First-principles data

r2SCAN on PBEsol geometries gives a random distribution of aluminum vacancies in Al3Zr (zirconium trialuminide) [I4/mmm, #139] (D0_23 structure, 2.9 defects per 100 lattice sites, i.e. 4% of the Al sublattice) a g(EF), electronic density of states per atom at the Fermi level of 0.29 states/(eV atom).